Calculated properties

HSE06 predicts that a neutral aluminum-on-platinum antisite defect (Al(Pt)) (next to 2 Al, 1 Ge, 4 Pt and 4 Sc) in Sc2Pt4AlGe (space group Amm2) (24-atom supercell, elemental reference states) (remark: doubtful: it includes the strain energy of another functional's geometry) has a formation energy E_f of 1.27 eV.
r²SCAN+SOC gives a neutral bismuth-on-scandium antisite defect (Bi(Sc)) (site 2 of 3) in Sc5BiTe4 (space group Immm) (30-atom supercell, elemental reference states) (remark: doubtful: it includes the strain energy of another functional's geometry) a formation energy E_f of 2.90 eV.
PBEsol gives a neutral Ca vacancy in Ca2Cu3Ga (space group P63/mmc) (36-atom cell, from the pure elements) a formation energy E_f of 1.33 eV.
SCAN+rVV10 predicts that a neutral indium vacancy (V(In)) (site 2 of 2) in InGaBAs3 (space group P1) (24-atom supercell, elemental reference states) (remark: doubtful: it includes the strain energy of another functional's geometry) has a formation energy E_f of 1.97 eV.
PBEsol predicts that a neutral indium vacancy (V(In)) (site 1 of 3) in In6P5As (space group C2) (36-atom supercell, elemental reference states) (remark: doubtful) has a formation energy E_f of 4.10 eV.
HSE06 gives a neutral scandium vacancy (V(Sc)) (next to 6 N) in Sc3SnCN (space group P-3m1) (36-atom supercell, elemental reference states) (remark: doubtful: it includes the strain energy of another functional's geometry) a formation energy E_f of 3.76 eV.
r²SCAN+D3(BJ)-ATM gives a neutral silver-on-sulfur antisite defect (Ag(S)) (6-fold site) in Ag3GaBi3S8 (space group R-3m) (30-atom supercell, elemental reference states) (remark: doubtful: it includes the strain energy of another functional's geometry) a formation energy E_f of 1.46 eV.
r²SCAN predicts that a neutral titanium vacancy (V(Ti)) in Mg2Ti3AlS8 (space group R-3m) (28-atom supercell, elemental reference states) has a formation energy E_f of 4.23 eV.
r²SCAN+SOC predicts that neutral helium at an interstitial site (He(i)) in TiTaW14 (space group Cmmm) (32-atom supercell, elemental reference states) (remark: doubtful: it includes the strain energy of another functional's geometry) has a formation energy E_f of 4.95 eV.
r²SCAN+D3(BJ)+SOC predicts that a neutral C-on-N antisite (site 3 of 4) in Hf2Zr5C3N4 (space group Cm) (42-atom cell, from the pure elements) (remark: doubtful: it includes the strain energy of another functional's geometry) has a formation energy E_f of 1.49 eV.
r²SCAN+rVV10 predicts that a neutral sulfur vacancy (V(S)) (site 2 of 2) in CsScS2 (space group R3m) (28-atom supercell, elemental reference states) has a formation energy E_f of 4.90 eV.
r²SCAN predicts that a neutral In-on-Ca antisite in CaIn2Bi (space group P4/mmm) (32-atom cell, from the pure elements) has a formation energy E_f of 2.20 eV.